Computed values

Compound	Space group	Method	Result
HfZrPd2Ag2In2	P-4m2, no. 115	r2SCAN	colour CIELAB (L*) 70; colour CIELAB (a*) 4; colour CIELAB (b*) 1; colour CIELAB (C*) 4
KCaZnF6	Imma, no. 74	r2SCAN	calculated band gap 0.6 eV
V3AsN	Cmcm, no. 63	r2SCAN	unscreened plasma energy of free electrons 3.06 eV; least unscreened plasma energy over polarisations 2.91 eV; lowest plasmon 20.84 eV; sunlight absorbed by an opaque piece 42 %; daylight through a 10 nm film 20 %; width of hyperbolic range 0.00 eV
Na2Cu(SO4)2·6H2O	P2_1/c, no. 14	r2SCAN	net magnetic moment 0.0 μB per atom